Q: What does r2SCAN give for the 11 non-hydroxyl O atoms (those within 4 Å of the defect) at interstitial H (charge +1; as a hydroxyl; nearest metals Zn at 2.4 Å, Zn at 2.5 Å, In at 2.6 Å, In at 2.8 Å and Ga at 3.3 Å) in amorphous InGaZnO4 (cooled at 3 K/ps) (remark: not checked against measurements; a learned potential made the glass; without the cell's charged background, about 0.2 eV higher per unit of positive charge)?
A: The average O 1s XPS binding-energy shift (initial-state approximation, referenced to the same atoms without the defect) is 0.13 eV.

Task: estimate the r²SCAN+rVV10 result for the reaction O-[C5H15N2Si]* + Hf(NMe2)4 → O-Hf(NMe2)3* + [C5H15N2Si]NMe2 (Hf(NMe2)4 = tetrakis(dimethylamido)hafnium) at a full inhibitor layer of tris(dimethylamino)(methyl)silane (bound by SiMe(NMe2)3 + H* → SiC5H15N2* + C2H7N; 1.4 per nm²), less one molecule per cell, on amorphous SiO$_{2}$ with 4.1×10¹⁴ OH/cm² (1.45 nm² supercell) (remark: not checked against measurements; one patch of a glass that a learned potential made; the slab has a lower form).
Answer: TS energy relative to separated reactants 0.49 eV, activation barrier from the adsorbed state 1.74 eV, E(adsorbed products) − E(separated reactants) -0.35 eV and energy of the separated products relative to the separated reactants -0.09 eV